Computed values

## N_O defect near the interface between amorphous SiO₂ and the amorphous InGaZnO₄ beneath it, 1.3 Å into the amorphous InGaZnO4 from interface 1, at a site bonded to 1 Ga + 2 In
r2SCAN meta-GGA results
remark: one site in one model; the glass itself may hold the carrier; includes a wider rearrangement of the stack; a lower state of another sort isn't counted; not converged with the cell's size; an unsure charge correction; the same calculation in HSE06 missed its lab check
+5/0 trap level above the valence band edge of amorphous InGaZnO₄: 0.94 eV

## diamond (carbon), magnesium-carbon pair (Mg_C–Cᵢ), charge -1, C1 but nearly Cs symmetry
PBEsol at r2SCAN's lattice results
interatomic distance d_C–C from the defect C, averaged over 2 adjacent C atoms: 1.533 Å

## HfZrO₄ (hafnium zirconate) (Pc, #7), substitutional tungsten on the hafnium site (W_Hf), polar orthorhombic phase, Hf and Zr in alternate (001) planes, charge -2, spin 1, about C1 symmetry, nucleus: Zr with 7 O at 2.04 to 2.27 Å, 3.42 Å from the atom with the most spin
HSE06 hybrid DFT results
remark: this charge is never the stable one
site spin magnetisation (Voronoi-cell integration): 0.009 electrons
atomic s spin population ρs (PAW sphere): 0.003 electrons
d-orbital spin population in the atom's PAW sphere: 0.006 electrons

## tetragonal HfSiO₄ (hafnium(IV) silicate) (I4₁/amd, #141), boron-fluorine pair (B_Si–F_O), in its lowest form at each charge
DD-r2SCAN results
remark: not checked against measurements
trace of the relaxation volume tensor for q = +1, EF at the VBM: -1.9 Å^3
relaxation volume for q = +1, EF at the CBM: 2.0 Å^3

## α-cristobalite SiO2(101) with 4.9 single silanols per nm², band of the umbrella of CH3 bonded to O (one mode per cell) at the reacting site after the step O-H* + SiMe3(OMe) → O-SiMe2(OMe)* + CH4, 1.6 nm² cell
r2SCAN+rVV10 results
remark: not checked against measurements; the product may have lower forms
per-cell infrared absorption intensity for light polarized normal to the surface: 0.3 km/mol

## tetragonal strontium titanium oxide, substitutional cadmium on the titanium site (Cd_Ti), net spin 1 μB at charge +1 and 0 μB at charge 0, in a metastable form at charge 0
r2SCAN meta-GGA results
remark: one charge would lose its carrier to a band; depends on the cell's size; may include a distortion of the host itself; from an extrapolated curve; such barriers missed their lab check, and real ones can be far lower
Marcus barrier height for electron trapping at the defect with charge +1: 0.67 eV
ΔEb for hole capture, q = 0 (classical, from potential energy curves along the configuration coordinate): 0.18 eV
hole capture barrier from Marcus theory (initial charge state 0): 0.21 eV

## interstitial H near the interface of amorphous HfO2 on monolayer WSe2, 0.4 Å into the monolayer WSe2 from interface 2, bonded to 1 O at charge +1, bonded to 2 Hf at charge -1
TASK results
remark: one site in one model; shallow levels aren't counted
stable charge state q for all Fermi levels in the gap of the WSe₂ monolayer: 1 e

## ZrO₂, tetragonal, S.G. P42/nmc, cation sites 6.25% Y and 3.12% Mo, stress-free, one quasi-random Zr29Y2MoO64 cell
r2SCAN+rVV10 results
crystal volume per cation-sublattice site: 33.83 Å^3